When a N<sub>O</sub>-N<sub>O</sub> pair in cassiterite (tin dioxide) (charge -1, spin 1/2, about Cs symmetry, nucleus: Sn with 1 N at 2.01 Å and 5 O at 2.09 to 2.10 Å, 3.57 Å from the atom with the most spin) is calculated with HSE06 (remark: the isotropic part lacks core polarization), the isotropic ¹¹⁹Sn hyperfine coupling constant A<sub>iso</sub> is 22.8 MHz and the ¹¹⁹Sn dipolar hyperfine coupling T (A∥ = a<sub>iso</sub> + 2T) is 0.64 MHz.